First-principles data

- c-In₂O₃, indium-site iron (Fe_In), In sublattice position coordinated by 6 O atoms, mean separation 2.18 Å, total spin magnetization 3 μB (charge state +2), 4 μB (charge state +1), metastable state of the +1 defect: r²SCAN (remark: the host itself traps this carrier about as well; this method missed its lab check) charge-state transition level (2+/1+) referenced to the VBM 0.38 eV, charge-state transition level (2+/1+) under the CBM 1.29 eV
- alpha-quartz SiO₂ [P3₂21, trigonal], carbon–hydrogen complex (C_O–Hᵢ), M_tot = 0 μ_B at q = +1, M_tot = 1 μ_B at q = 0: DD-r2SCAN charge-state transition level (1+/0) referenced to the VBM 3.07 eV, charge-state transition level (1+/0) under the CBM 7.51 eV